compound & case & theory & remark & result \\
\hline
amorphous SiO2 with 4.1 OH per nm² & reaction CH3O3S* + H2O → MeSO3H + OH* at a full inhibitor layer of methanesulfonic acid (bound by MeSO3H + OH* → CH3SO3* + H2O; 3.4 per nm²), 1.45 nm² cell, gas at 10 Pa & transition-state theory on HSE06-D3(BJ)//r2SCAN+rVV10 & r2SCAN+rVV10 missed its lab check on layers' densities and losses; one patch of a glass that a learned potential made; the loss may only thin the layer; the slab has a lower form & log10 of the net turnover frequency in s⁻¹ at 150 °C, neglecting competing reactions -5.9; log10 of the net turnover frequency in s⁻¹ at 250 °C, neglecting competing reactions -4.8; log10 of the net turnover frequency in s⁻¹ at 350 °C, neglecting competing reactions -4.0; log10 of the net turnover frequency in s⁻¹ at 450 °C, neglecting competing reactions -3.5 \\
clean copper (111) surface & reaction Hacac → C5H7O2* + H* (by C-H scission; Hacac = acetylacetone (enol)), 0.88 nm² cell, gas at 10 Pa & transition-state theory on r2SCAN+rVV10 & this method missed its lab check on sticking probabilities; assumes that the H is carried off & log10 of the net turnover frequency in s⁻¹ at 150 °C, neglecting competing reactions -0.8; log10 of the net turnover frequency in s⁻¹ at 250 °C, neglecting competing reactions -0.9; log10 of the net turnover frequency in s⁻¹ at 350 °C, neglecting competing reactions -0.9; log10 of the net turnover frequency in s⁻¹ at 450 °C, neglecting competing reactions -0.9 \\
clean ruthenium (0001) surface & reaction Ru(acac)2(CO)2 → C12H13O6Ru* + H* (by C-H scission; Ru(acac)2(CO)2 = bis(acetylacetonato)dicarbonylruthenium), 1.57 nm² cell, gas at 10 Pa & transition-state theory on optB88-vdW//r2SCAN+rVV10 & r2SCAN+rVV10 missed its lab check on sticking probabilities; assumes that the H is carried off; the adsorbed molecule has a nearly broken bond; with estimated vibrations & log10 of the net turnover frequency in s⁻¹ at 150 °C, neglecting competing reactions 3.3; log10 of the net turnover frequency in s⁻¹ at 250 °C, neglecting competing reactions 4.0; log10 of the net turnover frequency in s⁻¹ at 350 °C, neglecting competing reactions 4.0; log10 of the net turnover frequency in s⁻¹ at 450 °C, neglecting competing reactions 4.0 \\
amorphous HfO$_{2}$ surface bearing 6.7 OH groups per nm² & reaction O-H* + HfCp2Cl2 → O-Hf(C5H5)Cl2* + CpH (HfCp2Cl2 = dichlorobis(cyclopentadienyl)hafnium), 1.19 nm² cell, gas at 10 Pa & transition-state theory on HSE06-D3(BJ)//r2SCAN+rVV10 & r2SCAN+rVV10 missed its lab check on sticking probabilities; one patch of a glass that a learned potential made; with estimated vibrations & log10 of the net turnover frequency in s⁻¹ at 150 °C, neglecting competing reactions 1.2; log10 of the net turnover frequency in s⁻¹ at 250 °C, neglecting competing reactions 3.1; log10 of the net turnover frequency in s⁻¹ at 350 °C, neglecting competing reactions 3.6; log10 of the net turnover frequency in s⁻¹ at 450 °C, neglecting competing reactions 3.0 \\
clean tungsten (110) surface & reaction Hf(NMe2)4 → C8H23HfN4* + H* (by C-H scission; Hf(NMe2)4 = tetrakis(dimethylamido)hafnium) at a full inhibitor layer of trimethoxy(propyl)silane (bound by Si(nPr)(OMe)3 → SiC5H13O2* + CH2O* + ½ H2; 2.0 per nm²), less one molecule per cell,, 1.48 nm² cell, gas at 10 Pa & transition-state theory on r2SCAN+rVV10 & not checked against measurements; the reference layer relaxed to a lower form; with estimated vibrations & log10 of the net turnover frequency in s⁻¹ at 150 °C, neglecting competing reactions 4.1; log10 of the net turnover frequency in s⁻¹ at 250 °C, neglecting competing reactions 4.1; log10 of the net turnover frequency in s⁻¹ at 350 °C, neglecting competing reactions 4.0 \\
a-Si$_{3}$N$_{4}$ with 4.3 NH$_{2}$/nm² and 4.3 NH/nm² & reaction Ru(tmm)(CO)3 → Ru(tmm)(CO)2* + CO (Ru(tmm)(CO)3 = tricarbonyl(trimethylenemethane)ruthenium) at a full inhibitor layer of CF3COOH (bound by CF3COOH + NH2* → C2O2F3* + NH3; 3.4 per nm²), 1.16 nm² cell, gas at 10 Pa & transition-state theory on rev-vdW-DF2//r2SCAN+rVV10 & not checked against measurements; its edge-sharing tetrahedra may be unusually reactive; one patch of a glass that a learned potential made; the slab has a lower form; with estimated vibrations & log10 of the net turnover frequency in s⁻¹ at 150 °C, neglecting competing reactions -24.6; log10 of the net turnover frequency in s⁻¹ at 250 °C, neglecting competing reactions -19.9; log10 of the net turnover frequency in s⁻¹ at 350 °C, neglecting competing reactions -16.7 \\
pristine (100) surface of TiN & reaction Mo(cht)(CO)3 → C10H7MoO3* + H* (by C-H scission, on the surface's metal atoms; Mo(cht)(CO)3 = tricarbonyl(cycloheptatriene)molybdenum) at a full inhibitor layer of butanethiol (bound by BuSH → C4H9S* + ½ H2; 5.6 per nm²), 1.78 nm² cell, gas at 10 Pa & transition-state theory on r2SCAN+rVV10 & not checked against measurements; from a constrained structure, not a true saddle; its electronic state is in doubt; other bonds change too; the final products' energy is unknown; the inhibitors move aside, over an unknown barrier; the reference layer relaxed to a lower form; with estimated vibrations & log10 of the net turnover frequency in s⁻¹ at 150 °C, neglecting competing reactions -80.2; log10 of the net turnover frequency in s⁻¹ at 250 °C, neglecting competing reactions -65.5; log10 of the net turnover frequency in s⁻¹ at 350 °C, neglecting competing reactions -55.5 \\
amorphous Al$_{2}$O$_{3}$ surface bearing 7.2 OH groups per nm² & reaction [C5H7O2]* + Mo(MeCp)(CO)2(NO) → [C5H7O2]Mo(MeCp)(CO)(NO)* + CO (Mo(MeCp)(CO)2(NO) = dicarbonyl(methylcyclopentadienyl)(nitrosyl)molybdenum) at a full inhibitor layer of acetylacetone (enol) (bound by Hacac + OH* → C5H7O2* + H2O; 3.6 per nm²), 1.11 nm² cell, gas at 10 Pa & transition-state theory on rev-vdW-DF2//r2SCAN+rVV10 & not checked against measurements; an unconfirmed saddle; one patch of a glass that a learned potential made; the slab has a lower form; with estimated vibrations & log10 of the net turnover frequency in s⁻¹ at 150 °C, neglecting competing reactions -16.8; log10 of the net turnover frequency in s⁻¹ at 250 °C, neglecting competing reactions -14.1; log10 of the net turnover frequency in s⁻¹ at 350 °C, neglecting competing reactions -12.2 \\